Calculated properties

Mn1 Pt8 (space group I4/mmm, #139), neutral Pt vacancy (next to 1 Mn and 11 Pt), 27-atom cell
functional: DFT-PBEsol
remark: doubtful
net spin magnetization integrated over the cell: 11.33 μ_B

Mo1 S2 Se2 Ta1 (space group Pmc21, #26), neutral Se-on-S antisite defect (next to 1 Mo and 2 Ta), 24-atom cell
functional: r2SCAN+SOC
density of electronic states g(E) within roughly 0.4 eV on either side of the Fermi level: 0.424 states/eV per atom

Al8 Ir2 Rh1 (space group Immm, #71), (001) surface, 11.4 Å film
functional: DFT (r2SCAN)
calculated E_gap: 0.0 eV

Al1 Mo2 (space group P-3m1, #164), (10-11) surface, 6.6 Å film
functional: HSE12s
density of electronic states g(E) within roughly 0.2 eV on either side of the Fermi level: 0.407 states/eV per atom

CaSb (space group P63/mmc)
functional: DFT (LDA)
average volume per atom: 30 Å³/atom

Mn1 O6 Sr1 Te1 (space group P312, #149), (11-20) surface, 5.1 Å film
functional: r2SCAN+rVV10
ionization potential: 6.4 eV

As1 Cu3 Te4 (space group I-42m, #121)
functional: DFT (r2SCAN)
density of electronic states g(E) within roughly 0.4 eV on either side of the Fermi level: 0.389 states/eV per atom

Pd13 Te3 (space group Fd-3m, #227)
functional: r2SCAN+SOC
remark: doubtful: it includes the strain energy of another functional's geometry
formation energy from the elements: -0.2 eV per atom

Na2 Pt1 Te2 (space group Cmc21, #36)
functional: BEEF-vdW
calculated E_gap: 0.7 eV

C4 Mo2 Nb1 W1 (space group Imm2, #44)
functional: DFT (r2SCAN)
density of electronic states g(E) within roughly 0.4 eV on either side of the Fermi level: 0.400 states/eV per atom

BaCaAg2Zn2 (space group P-3m1), (11-20) surface, 4.7 Å film
functional: hybrid DFT (HSE06)
remark: doubtful
density of electronic states g(E) within roughly 0.2 eV on either side of the Fermi level: 0.690 states/eV per atom

TiMo5IrAg (space group Pmm2), neutral Ag vacancy, 32-atom cell
functional: OFR2
density of electronic states g(E) within roughly 0.4 eV on either side of the Fermi level: 0.976 states/eV per atom

S3 Ta1 Te1 W1 (space group Cm, #8), two-dimensional (2D) nanosheet, 1 layer
functional: SevenNet-l3i5 (machine-learned potential)
remark: doubtful: it includes the strain energy of another functional's geometry
formation energy from the elements: -0.7 eV per atom

Pt1 S10 Sn4 (space group C2/m, #12)
functional: rev-vdW-DF2
calculated smallest valence-to-conduction band gap at the same k-point: 1.396 eV

La2NiAgZn (space group P21/m), (010) surface, 4.5 Å film
functional: hybrid DFT (HSE06)
vacuum work function: 2.8 eV

Ta5CrC6 (space group P-1)
functional: hybrid DFT (HSE06)
density of electronic states g(E) within roughly 0.4 eV on either side of the Fermi level: 0.227 states/eV per atom
degree of spin polarisation around EF: 3.51 %
largest atomic spin magnetic moment: 2.551 μ_B

Nb3Au (space group Pm-3n)
functional: vdW-DF3-opt1
density of electronic states g(E) within roughly 0.4 eV on either side of the Fermi level: 1.183 states/eV per atom

Al4 As3 P1 (space group P3m1, #156), (11-20) surface, 6.0 Å film
functional: DFT (r2SCAN)
CBM depth below vacuum: 4.3 eV

Cu1 Ru2 Zn9 (space group P4/mmm, #123), neutral Ru vacancy, 48-atom cell
functional: optPBE-vdW
density of electronic states g(E) within roughly 0.4 eV on either side of the Fermi level: 0.399 states/eV per atom

Ta1 W7 (space group R-3m, #166)
functional: DFT (r2SCAN)
density of electronic states g(E) within roughly 0.4 eV on either side of the Fermi level: 0.346 states/eV per atom

Bi1 Sb2 Sc1 Se6, neutral Se vacancy (site 6 of 6) in a sheet, 20-atom cell
functional: r2SCAN+rVV10
remark: doubtful
ionization potential: 5.1 eV

Ge1 Pd1 Se3 (space group C2/m, #12), Si replacing Ge, 1 in 6
functional: r2SCAN+rVV10
substitution energy: -0.5 eV

D022 NbPd3 (space group I4/mmm, #139), Cd replacing Nb, 20% Cd
functional: DFT (r2SCAN)
density of electronic states g(E) within roughly 0.4 eV on either side of the Fermi level: 0.499 states/eV per atom

Al1 Cu2 Se2 Te1 (space group Cmc21, #36)
functional: WC
density of electronic states g(E) within roughly 0.4 eV on either side of the Fermi level: 0.537 states/eV per atom